Calculated properties

crystal	space group	functional	remark	result
LiAuCl2	R-3m	r²SCAN+D3(BJ)	-	calculated E_gap 3.3 eV
tetragonal SnPb4S3Se2	I4/mmm	MGGAC	-	calculated lowest direct band-gap energy E_dir 0.421 eV
trigonal KCuMnCl6	P312	PBEsol+DMFT	-	maximum long-time d-shell magnetic moment in the paramagnetic phase 4.134 μB; maximum instantaneous local moment of a d shell 4.228 μB
tetragonal Mg2AgAlTe4	I-42m	BEEF-vdW	without LO-TO splitting	highest optical phonon frequency at Γ 293 cm⁻¹